Calculated properties

## Pb2ZnWO6 (Fm-3m)
PBEsol results
effective mass of electrons: 1.36 m0

## C₁₀H₁₂P₂O₄ (P-1), P = 2 GPa
rVV10 results
effective mass of electrons: 1.45 m0

## C₆H₁₀Br₂N₂Pt (P2₁/c), P = 4 GPa
optB88-vdW results
remark: doubtful
effective mass of electrons: 5.73 m0

## delafossite AgAlO₂ (R-3m), +0.75% uniaxial strain parallel to [11-20]
PBEsol results
effective mass of electrons: 0.50 m0

## SiCl₃ (R-3), under +0.75% shear between [1-100] and [11-20]
r2SCAN+D3(BJ) results
remark: doubtful
effective mass of electrons: 1.43 m0

## K₂CO₃ (P2₁/m)
r2SCAN results
effective mass of electrons: 0.63 m0

## In₃GaTeSe₂S (Cm), Cm ordering, 50% unlike pairs
rev-vdW-DF2 results
effective mass of electrons: 0.08 m0

## moganite (SiO₂), under +1.5% shear between [010] and [001]
r2SCAN results
effective mass of electrons: 0.50 m0
measured: SiO2 (amorphous): electron mass = 0.5 m_e (film, tunnelling effective mass, thermally grown thin oxide, Fowler-Nordheim tunnelling)

## BaSbTe₂F (P2₁/c)
r2SCAN+D3(BJ)-ATM results
effective mass of electrons: 0.35 m0

## AlSiGe₂C₃N (Pm)
LDA results
effective mass of electrons: 0.37 m0

## Ga₂AlP₃ (Cm), P = 2 GPa
r2SCAN results
remark: doubtful
effective mass of electrons: 0.29 m0

## Tl2MgBr2Cl2 (I4/mmm)
r2SCAN+SOC results
effective mass of electrons: 0.54 m0

## Mg₂GaAl₃O₈ (R3m)
HSE06 results
effective mass of electrons: 0.36 m0

## Al₂Ga₂Sb₃As (P3m1)
r2SCAN results
effective mass of electrons: 0.12 m0

## Sr2ZrO2Se2 (I4/mmm)
LDA results
remark: doubtful
effective mass of electrons: 0.49 m0

## Ga₂Zn₂O₅ (P-3m1)
rev-vdW-DF2 results
effective mass of electrons: 0.24 m0

## C₂₂H₂₄S₂ (P-1), P = 3 GPa
rVV10 results
effective mass of electrons: 5.45 m0

## C4H6 (C2/m), -2.25% biaxial strain in the (001) plane
r2SCAN results
remark: doubtful
effective mass of electrons: 0.66 m0

## GaLuO3 (R3m)
r2SCAN results
effective mass of electrons: 0.27 m0

## LiScRhSb (F-43m)
LDA results
effective mass of electrons: 0.48 m0

## BeSe (P63/mmc)
HLE16 results
effective mass of electrons: 0.40 m0

## CsRb₂Ag₃As₂ (R-3m), -4.5% (0001) biaxial strain
TASK results
effective mass of electrons: 0.31 m0

## Hf₂CN₄ (P-3m1), +2% (0001) biaxial strain
r2SCAN results
effective mass of electrons: 0.91 m0

## Ba₂SeH₂ (I4/mmm), -0.8% uniaxial strain parallel to [100]
HSE06 results
effective mass of electrons: 0.46 m0